LaNbNi2Si2 [P-6m2], (10-13) facet, without spin polarization by r2SCAN -> surface energy per unit area 1.8 J/m2
Zr2MoC3 [P63/mmc], (10-11) surface by r2SCAN -> surface energy per unit area 2.7 J/m2
Zr3C [P-3m1], (01-13) facet by r2SCAN+rVV10 -> surface energy per unit area 1.9 J/m2
Ru3Zn2Al2 [I4/mmm], (001) facet by r2SCAN -> surface energy per unit area 0.9 J/m2
CdZn2Sn3N6 [I-4], (106) facet by r2SCAN+rVV10 -> surface energy per unit area 1.9 J/m2
ScWB3 [Cmcm], (111) facet by r2SCAN -> surface energy per unit area 2.7 J/m2
VOsB4 [Pmma], (001) surface by r2SCAN -> surface energy per unit area 2.8 J/m2
LaIr2Si2 [I4/mmm], (001) facet by PBEsol -> surface energy per unit area 1.5 J/m2
L10 PtHg, (100) facet by r2SCAN -> surface energy per unit area 0.9 J/m2
BaNd2CuO5 [P4/mbm], (100) surface by r2SCAN -> surface energy per unit area 1.3 J/m2
LiBi4S7 [C2/m], (100) surface by r2SCAN+rVV10 -> surface energy per unit area 0.3 J/m2
IrPd11Au4Sn12Sb4 [Cm], (100) facet by r2SCAN -> surface energy per unit area 0.8 J/m2
Ti3Mo2Ru2 [R-3m], (02-27) facet by r2SCAN -> surface energy per unit area 3.1 J/m2
Cu3Au-type PaIr3, (211) facet by r2SCAN -> surface energy per unit area 2.6 J/m2
Ca4HfO6 [R-3c], (21-31) surface by r2SCAN -> surface energy per unit area 1.0 J/m2
Be2GeTe4 [P-42c], (211) facet by r2SCAN+rVV10 (remark: perhaps lowered by a distortion) -> surface energy per unit area 0.6 J/m2
NbNi2Si2 [I4/mmm], (103) facet, without spin polarization by r2SCAN -> surface energy per unit area 1.8 J/m2
Hf2ZrTi2Os5Ir5Al5 [C2], (112) facet by r2SCAN (remark: may be polar) -> surface energy per unit area 2.9 J/m2
Ti2VN3 [P6_3/mmc], (10-10) facet by r2SCAN -> surface energy per unit area 1.8 J/m2
ScPt7 [Fm-3m], (331) facet by r2SCAN -> surface energy per unit area 1.9 J/m2
Zr2Fe3Ni [Pmma], (110) facet by r2SCAN -> surface energy per unit area 2.3 J/m2
LuRhO3 [Pnma], (121) facet by r2SCAN -> surface energy per unit area 1.8 J/m2
K2ZnSi4 [P-4m2], (110) facet by r2SCAN -> surface energy per unit area 0.2 J/m2
tetragonal CsAuI3 perovskite [I4/mmm], (100) facet by r2SCAN+rVV10 -> surface energy per unit area 0.2 J/m2